DFT-LDA run on wurtzite BP(112̄0) surface in P6₃mc, 6.3 Å thick film finished: surface formation energy = 2.0 J/m2
rev-vdW-DF2 run on WMoTe₄ in P6̄m2, Bi(Te) (next to 3 W), dopant: Bi, 25% finished: calculated HOMO-LUMO energy gap ΔE_HL = 0.000 eV
PET-MAD-S 1.6 (machine-learned potential) run on Ga4AsN3 in P-43m finished: Hill-averaged shear modulus G_H = 80.25 GPa, Hill Young's modulus E_H = 201.8 GPa, E_mix (ref. GaAs and GaN, both F4̄3m) = 303.4 meV/atom, ν_H = 0.257, hardness (Vickers, empirical estimate) = 12.12 GPa, longitudinal wave velocity of the polycrystalline aggregate = 6.436 km s⁻¹
PET-MAD-S 1.6 (machine-learned potential) run on W₂MoS₉ in Cmmm finished: mean atomic volume = 27 Å³ per atom
r2SCAN+D4 run on In₂SeS in P3̄m1, 2D sheet, 3L finished: cleavage energy E_cl = 0.2 J/m2
PET-OMat-S (machine-learned potential) run on HfZr₄N₅ in I4/m finished: ΔE_f = -1.8 eV atom⁻¹
GGA-PBEsol run on HfTiN in Cmmm finished: DOS near E_F (about ±0.2 eV) = 0.450 states/eV per atom
GGA-PBE run on HgZnSeTe(112̄0) surface in R3m, 4.4 Å thick film finished: EA = 3.7 eV
optB88-vdW run on CdZn₄Se₅ in Cm, P(Se) (site 5 of 5), on 1 of 15 sublattice sites (remark: doubtful: the moment doesn't fit the electron count, so bands are partly filled on this k-mesh) finished: total spin magnetic moment of the cell = 0.556 μB, largest single-site spin moment (m_max) = 0.196 μB
GGA-PBE run on RbSn3, (0001) film, about 8 Å thick, with Li for the outermost Rb finished: calculated energy band gap = 0.0 eV
PET-OMat-S (machine-learned potential) run on Pt₁₂GaGeSn₂ in I4/mmm finished: ΔE_f = -0.4 eV atom⁻¹
GGA-PBEsol run on SiCO₄ in P1 finished: unit-cell edge length a = 4.418 angstrom, unit-cell parameter b = 6.116 angstrom, lattice constant c = 6.179 angstrom, D_calc = 2.423 g/cm3, mean distance to the closest neighbouring atom = 1.444 angstrom, average bond length from Si to its 4 closest atoms = 1.638 angstrom
PET-OMat-S (machine-learned potential) run on NbC in F4̄3m, V(C)⁰, 32-site supercell, μ_C at the C-rich limit finished: E_f = 1.1 eV
PET-OMat-S (machine-learned potential) run on Pd₅Pt₃ in I4/mmm finished: compression modulus = 194 GPa
GGA-PBEsol run on ZrTi3Se8, sheet (remark: doubtful: the cell and its end members may not have kept one structure) finished: mixing energy relative to isostructural TiSe₂ and ZrSe₂ sheets = 14.76 meV/atom
GFN1-xTB (tight binding) run on InAlPAs in P3m1 finished: mean atomic volume = 24 Å³ per atom
SevenNet-l3i5 (machine-learned potential) run on rhombohedral Sb, Cᵢ⁰, 32-atom cell, μ_i = μ_i(pure element) finished: E_f = 3.3 eV
HSE06@PBE run on β-Ga₂O₃(100) surface in C2/m, 6.0 Å thick film finished: calculated minimum direct band gap = 3.987 eV [experimental value: bulk Ga2O3 (β, C2/m): smallest direct gap = 4.9 eV (ARPES)]
DFT-LDA run on Si5Ge3 in P-43m finished: Debye temperature derived from elastic moduli = 501.8 K
r2SCAN0 run on ZrO₂(100) surface in Pca2₁, 10.5 Å thick film finished: calculated energy band gap = 6.1 eV [experimental value: bulk ZrO2 (phase not stated): band gap = 5.8 eV]
r²SCAN run on In₂GaAlAs₄ in R3m, V(As)⁰ (next to 1 Ga and 3 In), 32-atom host supercell (remark: doubtful) finished: total spin magnetic moment of the cell = 0.925 μB
PET-OMat-S (machine-learned potential) run on HfZrN₂ in P2/m finished: Debye temperature derived from elastic moduli = 519.1 K
rSCAN run on MoSSe in P6̄m2, Se(S)⁰, +2% biaxial (0001) strain, 24-atom supercell, elemental reference states (remark: doubtful: it includes the strain energy of another functional's geometry) finished: E_f = 0.3 eV
GGA-PBE run on VAl(110) surface in P4/mmm, 15.1 Å thick film finished: surface formation energy = 1.8 J/m2